Y2AlGe3 (Pnma): theory against experiment

### Band gap
| source | value | notes |
|---|---|---|
| measured | 0 eV | a metal, no gap |
| DFT-PBEsol | 0.00 eV | calculated |
| DFT-r2SCAN | 0.00 eV | calculated |